Task: estimate the r2SCAN result for the C interstitial in monoclinic hafnia (space group P2_1/c) (N↑ − N↓ equivalent to 1 μB at q = +3 and 0 μB at q = +2, higher-lying local minimum at q = +3) (remark: one charge is never the lowest (negative U); such energies were too low in their lab check).
Answer: vertical emission energy for radiative capture of an electron by the defect in charge state +3 2.91 eV